Q: What does HSE06 hybrid DFT give for a Ga dangling bond with three N back-bonds and added SH near the Si₃N₄ interface on the polar faces of GaN (0.6 Å inside GaN from interface 1, Si₃N₄/GaN on the (0001) Ga face) (remark: one site in one model; shallow levels aren't counted; a lower structure may be missing; the passivant also bonds to other atoms; a nearby site is lower; a lower state of another sort isn't counted; its depth differs with its charge)?
A: The preferred charge state in the p-type limit (Fermi level at the GaN VBM) is 2 e and the stable charge state for the Fermi level at the GaN conduction band minimum is 0.00 e.

Task: estimate the HSE06 hybrid DFT result for interstitial O near the interface of SiO2 on the polar faces of GaN (0.2 Å into the GaN from interface 1, the Ga face, (0001), of GaN against SiO2, bonded to 4 Ga at charge +2, bonded to 3 Ga at charge -2) (remark: one site in one model; shallow levels aren't counted; includes a wider rearrangement of the stack; the defect moves or rebonds away from this site; its depth differs with its charge).
Answer: preferred charge state in the p-type limit (Fermi level at the GaN VBM) 2 e and stable charge state for the Fermi level at the GaN conduction band minimum -2 e

Task: estimate the TASK result for the oxygen-vacancy–hydrogen complex near the interface of HfO₂-capped GaN(0001) (GaN(0001)/a-HfO₂, Ga face, interface 1, distance 0.8 Å into a-HfO₂) (remark: one site in one model; shallow levels aren't counted; the passivant doesn't stay bonded at the defect; includes a wider rearrangement of the stack).
Answer: preferred charge state in the p-type limit (Fermi level at the GaN VBM) 3 e and stable charge state for the Fermi level at the GaN conduction band minimum 1 e

Task: estimate the HSE06 hybrid DFT result for near-interface Ga vacancy in a pseudomorphic Al₀.₂₅Ga₀.₇₅N/GaN(0001) heterostructure (6.1 Å into Al₀.₂₅Ga₀.₇₅N from interface 2, the N-polarity (0001̄) surface of GaN adjoining Al₀.₂₅Ga₀.₇₅N, 4 N first neighbours) (remark: one site in one model; shallow levels aren't counted; the defect moves or rebonds away from this site; includes a wider rearrangement of the stack).
Answer: preferred charge state in the p-type limit (Fermi level at the GaN VBM) 3 e and stable charge state for the Fermi level at the GaN conduction band minimum -3 e

Task: estimate the TASK result for V_O near the Al₂O₃/GaN(0001) interface (GaN(0001)/a-Al₂O₃, Ga face, interface 1, distance 4.8 Å into a-Al₂O₃) (remark: one site in one model; shallow levels aren't counted; a lower state of another sort isn't counted; a lower structure may be missing).
Answer: preferred charge state in the p-type limit (Fermi level at the GaN VBM) 2 e and stable charge state for the Fermi level at the GaN conduction band minimum 0.00 e

Q: What does HISS give for a Ga vacancy near the Al₂SiO₅/GaN(0001) interface (6.1 Å into the GaN from interface 1 (Ga-face (0001) GaN against Al₂SiO₅), site bonded to 4 N) (remark: one site in one model; shallow levels aren't counted; the defect moves or rebonds away from this site; a broken-symmetry spin state)?
A: The preferred charge state in the p-type limit (Fermi level at the GaN VBM) is 4 e and the stable charge state for the Fermi level at the GaN conduction band minimum is -3 e.